Computed values

Al5Ga2As4Sb3 in R3m, No. 160, neutral aluminum vacancy defect (site 4 of 5), supercell of 42 atoms by r²SCAN (remark: doubtful: the moment doesn't fit the electron count, so bands are partly filled on this k-mesh) → total spin moment per cell 2.108 Bohr magnetons, maximum local spin moment 0.264 Bohr magnetons
Cu3Pt4(100) surface in I4/mmm, No. 139, film thickness 4.1 Å by PBEsol → electron work function 5.1 eV
Sn2VS4Se2 in C2/m, No. 12 by LDA (remark: doubtful: it includes the strain energy of another functional's geometry) → formation energy from the elements -0.6 eV per atom
PdTa3(100) surface in Cmmm, No. 65, film thickness 3.4 Å by r²SCAN → computed E_g 0.0 eV